Simulation summary

[r2SCAN with independent particles and HSE06's gap, at long wavelengths] YAgZnP2 (space group P3m1), gap: HSE06, wavelength: 589, thickness: 500: n(0) (IPA) = 3.65, Δn(ω→0) in the IPA = 0.036